DFT results

a-ZrO2/crystalline V3TiN4 interface, interfacial oxygen 4.5 nm⁻² by r2SCAN (remark: a learned potential made the glass) → work function of the parted electrode 6.304 eV
a-HfO2/largely disordered BaNi interface, interfacial oxygen 7 nm⁻² by r2SCAN (remark: a learned potential made the glass) → work function of the parted electrode 2.401 eV
Ta3Zr on amorphous HfSiO4 by r2SCAN (remark: a learned potential made the glass) → work function of the parted electrode 3.435 eV, unrelaxed work of separation 2.509 J/m²
a-Al2O3/crystalline Mo3Ta interface by r2SCAN (remark: a learned potential made the glass) → work function of the parted electrode 4.522 eV, unrelaxed work of separation 2.717 J/m²
crystalline HfTi on amorphous HfO2 by r2SCAN (remark: a learned potential made the glass) → work function of the parted electrode 3.798 eV, unrelaxed work of separation 4.813 J/m²
a-ZrO2/largely disordered BaRu interface, interfacial oxygen 7 nm⁻² by r2SCAN (remark: a learned potential made the glass) → work function of the parted electrode 2.679 eV
a-ZrO2/crystalline MoRu interface, interfacial oxygen 2 nm⁻² by r2SCAN (remark: a learned potential made the glass) → work function of the parted electrode 4.928 eV, unrelaxed work of separation 2.811 J/m²
a-Al2O3/crystalline Ti3MoN4 interface by r2SCAN (remark: a learned potential made the glass) → work function of the parted electrode 3.023 eV, unrelaxed work of separation 1.310 J/m²
a-HfSiO4/Al3Ru interface by r2SCAN (remark: a learned potential made the glass) → work function of the parted electrode 4.133 eV, unrelaxed work of separation 1.280 J/m²
a-ZrO2/largely disordered Nb3Ba interface by r2SCAN (remark: a learned potential made the glass) → work function of the parted electrode 2.570 eV, unrelaxed work of separation 3.509 J/m²
a-ZrO2/largely disordered Cd interface, interfacial oxygen 4.5 nm⁻² by r2SCAN (remark: a learned potential made the glass) → work function of the parted electrode 5.063 eV
a-ZrO2/PbTc interface by r2SCAN (remark: a learned potential made the glass) → work function of the parted electrode 3.920 eV, unrelaxed work of separation 0.296 J/m²
a-Al2O3/Mn3Lu interface by r2SCAN (remark: a learned potential made the glass) → work function of the parted electrode 2.946 eV, unrelaxed work of separation 3.092 J/m²
La3Zr on amorphous Al2O3 by r2SCAN (remark: a learned potential made the glass) → work function of the parted electrode 2.724 eV
MgSi3 on amorphous HfO2 by r2SCAN (remark: a learned potential made the glass) → work function of the parted electrode 3.698 eV, unrelaxed work of separation 2.300 J/m²
a-Al2O3/crystalline WZrC2 interface, interfacial oxygen 7 nm⁻² by r2SCAN (remark: a learned potential made the glass) → work function of the parted electrode 4.786 eV
a-HfO2/crystalline W3NbC4 interface, interfacial oxygen 4.5 nm⁻² by r2SCAN (remark: a learned potential made the glass) → work function of the parted electrode 5.329 eV
largely disordered RuSc on amorphous Al2O3 with 4.5 O/nm² between them by r2SCAN (remark: a learned potential made the glass) → work function of the parted electrode 3.208 eV
a-ZrO2/Ni3Pt interface by r2SCAN (remark: a learned potential made the glass) → work function of the parted electrode 4.488 eV, unrelaxed work of separation 1.968 J/m²
a-HfO2/In3Mo interface by r2SCAN (remark: a learned potential made the glass) → work function of the parted electrode 4.082 eV, unrelaxed work of separation 0.485 J/m²
a-ZrO2/Re3Ir interface by r2SCAN (remark: a learned potential made the glass) → work function of the parted electrode 4.718 eV, unrelaxed work of separation 2.567 J/m²
a-Al2O3/Pd3Tl interface by r2SCAN (remark: a learned potential made the glass) → work function of the parted electrode 4.324 eV, unrelaxed work of separation 0.610 J/m²
a-Al2O3/crystalline Ti3Al interface by r2SCAN (remark: a learned potential made the glass) → work function of the parted electrode 3.959 eV, unrelaxed work of separation 3.202 J/m²
a-Al2O3/largely disordered MgPt interface, interfacial oxygen 4.5 nm⁻² by r2SCAN (remark: a learned potential made the glass) → work function of the parted electrode 3.900 eV